Simulation summary

formula	symmetry	case	functional	result
CoCu	P63/mmc	uniaxial [1-100] strain of +0.8%	PBEsol	volume 10.9 Å³ per atom
PdTe2	Pa-3	at 4 GPa	PBEsol	lowest optical phonon at the zone centre (negative if imaginary) 52.83 cm⁻¹
In4GaAlP6	Cm	+3.38% shear strain between [001] and [010]	PBE+D3(BJ)	theoretical smallest direct gap 0.949 eV
Lu3NiGa5	P-62m	-	MS2	density of states within about 0.2 eV of the Fermi level 0.241 states/eV per atom